| compound | space group | functional | result |
|---|---|---|---|
| Sr5Mg | P4/mmm, #123 | r2SCAN meta-GGA | minimum strontium–magnesium bond distance d_min 3.64 Å; closest Sr–Sr contact distance 4.09 Å |
| K2CeI4Cl2 | C2/m | r2SCAN+rVV10 | I 5p-band center vs. VBM (occupied states) -1.26 eV; n(Cl 3p) per atom summed over filled states 5.4; Cl 3p-band center vs. VBM (occupied states) -2.44 eV |
| Al4Sb3As | P-43m, #215 | r2SCAN+rVV10 | magnitude of C_Q(Sb) 44.1 MHz; position of the highest-frequency peak in the antimony NQR spectrum 13.2 MHz; principal EFG component V_zz at the As site 0.00 ×10²¹ V/m² |
| Zr4GaP | P4/mcc, #124 | r2SCAN meta-GGA | ε′(633 nm) 1.0; imaginary part of the dielectric constant at a wavelength of 633 nm 20 |
| Mg4Rh7P6 | Im-3m | r2SCAN meta-GGA | average net Bader charge per Mg atom 1.67 e; average net Bader charge per Rh atom -0.49 e; average net Bader charge per P atom -0.54 e |
| Li4(BH4)(NH2)3 | I2_13, #199 | r2SCAN + spin-orbit coupling | spin-orbit-induced spin splitting in the valence band 0.00 meV; CB spin splitting 0.00 meV |
| SrCaNp2O8 | C2/m, #12 | r2SCAN+U | volume 13.3 Å^3/atom |
| Ho2O2Se | P-3m1, #164 | r2SCAN shifted to the HSE06 gap | RI at 589 nm (polarization ⊥ c) 2.30; index of refraction for c-polarized light (589 nm) 2.34 |